Computed values

(2×1)-reconstructed Ge(100) with each dimer atom capped by a single H compared with amorphous SiO2 bearing 4.1 OH/nm², initial uptake of Si2H6 with no inhibitor, precursor partial pressure 10 Pa / transition-state theory on optB88-vdW//r2SCAN+rVV10 (no better than guessing on published processes) (remark: r2SCAN+rVV10 missed its lab check on sticking probabilities; first steps on ideal surfaces, not a film's selectivity; one patch of a glass that a learned potential made; the slab has a lower form; this approach missed its lab check on selectivity) / log10 relative uptake rate (H-terminated Ge vs. SiO2, 400 °C): -0.3 / log10 relative uptake rate (H-terminated Ge vs. SiO2, 500 °C): 0.1 / log10 relative uptake rate (H-terminated Ge vs. SiO2, 600 °C): 0.3